Computed values

rock-salt LaS in Fm-3m, no. 225; PW91 (remark: without LO-TO splitting); top zone-centre optical mode: 253 cm^-1
GaIn3N3As in P3m1, no. 156, under biaxial strain of +1% in the (11-20) plane; DFT-PBEsol; total energy per atom referenced to zero strain: 0.841 meV/atom; ⟨σ∥⟩ (tension positive): 1.333 GPa
potassium yttrium hafnium oxide (KYHf2O6) in Amm2, no. 38; DFT-PBEsol; hole effective mass (harmonic mean over directions): 1.618 m_0
Al4PAs2Sb in Pm; DFT-HSE06; calculated band-gap energy: 1.39 eV